First-principles data

When Sb2SeO6 (Ccce) is calculated with DFT-PBEsol, the me* is 0.53 m_0.
We ran GFN1-xTB (tight binding) on ordered CuI0.75Cl0.25 (P-43m, No. 215) (-0.5% (001) biaxial strain) and found that its me* is 0.22 m_0.
We ran DFT-PBEsol on ordered ZnS0.25Se0.75 (Amm2, No. 38) (-1% strain applied along the [010] axis) and found that its me* is 0.11 m_0.
When Cs2TlAlCl6 (Fm-3m, No. 225) (+0.75% (111) biaxial strain) is calculated with DFT-PBEsol (remark: doubtful), the me* is 0.43 m_0.
We ran DFT-PBEsol on MgTa2O6 (P4_2/mnm, No. 136) (-1.5% strain applied along the [110] axis) and found that its me* is 1.37 m_0.
We ran r²SCAN+D3(BJ) on MgSn3O4 (P4mm) and found that its me* is 0.46 m_0.
When Sc2GeS4 (Fd-3m) is calculated with DFT-r2SCAN, the me* is 0.64 m_0.
We ran rVV10 on C3H12GaN (R3m, No. 160) (2 GPa) (remark: doubtful) and found that its me* is 1.85 m_0.
We ran DFT (LDA) on PdO2F2 (P-1, No. 2) (+2.4% (100) biaxial strain) and found that its me* is 1.86 m_0.
We ran MS2 on ordered Y2Hf1.5Zr1.5O9 (Cm, No. 8) (7.5 GPa) (remark: doubtful) and found that its me* is 0.89 m_0.
When rhombohedral perovskite LaGaO3 is calculated with OFR2, the me* is 0.50 m_0.
When MgZn5S4Se2 (P3m1, No. 156) is calculated with DFT-HSE06, the me* is 0.19 m_0.
When Rb2AgBr7 (I4/mmm, No. 139) is calculated with MS-PBEl, the me* is 0.34 m_0.
We ran DFT-HSE06 on alpha-cristobalite GeO2 (P4_12_12, No. 92) (under +2.4% shear between [100] and [001]) and found that its me* is 0.45 m_0.
We ran DFT-PBEsol on a two-dimensional (2D) nanosheet of Ge2Bi2Se5 and found that its me* is 0.11 m_0.
When Sr3Hf2S7 (I4/mmm, No. 139) (constrained to the Ba3Hf2S7 lattice) is calculated with DFT-PBEsol, the me* is 0.23 m_0.